DFT results

Within r²SCAN+rVV10, InGa3As4 (I-42m) is found to have a net moment of 0.00 μB/atom.
Within hybrid DFT (HSE06), TlSmS2 (thallium samarium sulfide) (R-3m) (remark: 4f levels left out) is found to have a calculated band gap of 2.19 eV.
BeV2O6 (beryllium vanadium oxide) (I41/acd) was studied in DFT (r2SCAN), where its volume equals 16.3 Å³/atom.
The (101) surface of LuCu (Cmcm) was studied in DFT (r2SCAN), where its surface energy equals 1.33 J/m2.
Within r²SCAN+rVV10, InAs5O9 (P-3) is found to have an energy of formation of -1.29 eV/atom.
YZr2N3 (yttrium zirconium nitride) (P-3m1) was studied in DFT (r2SCAN), where its bulk modulus equals 231 GPa.
In the lab, CaMnO3 (Pnma) shows an ordered moment of 2.7 μB (perovskite, for Mn, 97% of Mn as Mn4+). Within DFT (r2SCAN), CaMnO3 (Pnma) is found to have a largest atomic moment of 2.41 μB, a magnetisation of 0.00 T and a lead of parallel spins over the best other order of -42 meV per magnetic atom.
Within r²SCAN+rVV10, TiLi3NaTeSe3 (P21) is found to have a density of 3.51 g/cm³, an energy above competing phases of 57 meV/atom and a cohesive energy of 3.63 eV/atom.
As measured, Y2Si2O7 (γ, P21/c) has a shear modulus of 61 GPa (ceramic) and a Young's modulus of 155 GPa (ceramic). Within r²SCAN+rVV10, Y2Si2O7 (C2/m) is found to have a shear modulus of 52 GPa and a Young's modulus of 137 GPa.
Cu12Co2Te13 (copper cobalt telluride) (P1) was studied in DFT (r2SCAN), where its largest atomic moment equals 1.91 μB, its magnetisation equals 0.00 T, its size of the spin polarisation at Fermi level equals 0.00 % and its lead of parallel spins over the best other order equals -18 meV per magnetic atom.
Within r²SCAN+rVV10, Bi3In2O2F11 (Pnma) is found to have a bulk modulus of 78 GPa.
Within DFT (r2SCAN), ScV2O4 (P3121) is found to have a density of 4.60 g/cm³, an energy above competing phases of 56 meV/atom, a cohesive energy of 6.46 eV/atom and a states at Fermi level of 0.13 per eV per atom.